monoclinic Mg2 Ru1 Zn6 (space group C2/m); DFT-r2SCAN; electric field gradient (EFG) Vzz at magnesium nuclei: 1.73 ×10²¹ V/m²; asymmetry parameter η of the Mg EFG tensor: 0.12; absolute value of the nuclear quadrupole coupling constant of magnesium: 8.31 MHz; maximum magnesium nuclear quadrupole resonance (NQR) frequency: 2.48 MHz; electric field gradient (EFG) Vzz at ruthenium nuclei: -3.04 ×10²¹ V/m²; asymmetry parameter η of the Ru EFG tensor: 0.32
monoclinic Th(C2O4)2·2H2O (space group C2/c); r2SCAN+rVV10; electric field gradient (EFG) Vzz at thorium nuclei: 15.7 ×10²¹ V/m²; asymmetry parameter η of the Th EFG tensor: 0.28; absolute value of the nuclear quadrupole coupling constant of thorium: 1179 MHz; maximum thorium nuclear quadrupole resonance (NQR) frequency: 348 MHz